At the PBEsol on r²SCAN+rVV10 geometries level, a free-standing (-111) film of 6 cation layers cut from monoclinic (P21/c) Hf0.5Zr0.5O2 (Hf and Zr in alternate planes, with 2 H2O taken up on each face, doped with 1 Sr for Hf and 1 O vacancy per 44 Å² cell, dopants in the outermost cation layer at the face with the higher vacuum level before doping) (remark: not checked against measurements) shows an energy to dissolve NaCl-structure SrO in the host and precipitate monoclinic HfO2 of -0.474 eV per Sr.